Task: estimate the HSE06 hybrid DFT result for NbMo (C2/m).
Answer: electronic DOS in a window of about ±0.2 eV centered on the Fermi energy 0.508 states/eV per atom

Task: estimate the r2SCAN meta-GGA result for Pt₄GeTe₅ (R3̄m) (-2.4% biaxial strain in the (11-20) plane).
Answer: cell volume per atom 21.5 Å³/atom

Q: What does GGA-PBEsol give for TiMnRh2 (Pmmm)?
A: The magnetic moment per atom is 0.00 μB/atom.

Task: estimate the SCAN result for WNb intermetallic (Cmmm).
Answer: electronic DOS in a window of about ±0.2 eV centered on the Fermi energy 0.622 states/eV per atom and average Fermi velocity 7.556 10⁵ m/s

Task: estimate the rev-vdW-DF2 result for ZrPtS₃Se (Pm).
Answer: hole conductivity effective mass (directional harmonic mean) 0.844 m0 and optical transition energy (median) 2.820 eV

Task: estimate the r²SCAN+rVV10 result for HfCo3B2 (P6/mmm) (on the lattice of VCo3B2).
Answer: electronic DOS in a window of about ±0.2 eV centered on the Fermi energy 0.402 states/eV per atom, spin polarization near E_F 7.04 % and largest local magnetic moment (spin contribution) 0.059 Bohr magnetons

Q: What does WC give for Co₄Pd₅PtNi₂ intermetallic (P1) (P1 order with 25% unlike pairs) (remark: doubtful: it includes the strain energy of another functional's geometry)?
A: The E − E(P1 order, 40% unlike pairs) is -9.937 meV/atom.

Task: estimate the SCAN result for HfTa₃Nb₄ intermetallic (Cmmm) (remark: doubtful: it includes the strain energy of another functional's geometry).
Answer: formation enthalpy 0.03 eV/atom